compound & symmetry & case & functional & remark & result & observed \\
\hline
face-centered cubic Ir & - & - & WC & - & bulk modulus B 380 GPa & bulk modulus 371 GPa (fcc, 298 K, annealed) \\
TaNbCo6 & P-6m2 & - & LAK & - & N(E) within ~0.2 eV of E$_{F}$ 0.747 states/eV per atom & - \\
NbO$_{4}$Ta & Pmmm & +2.4% uniaxial strain parallel to [010] & LAK & - & calculated E$_{gap}$ 0.00 eV & - \\
BInNP & P-6m2 & - & r2SCAN+rVV10 & without LO-TO splitting & highest Γ-point phonon frequency 743 cm^-1 & - \\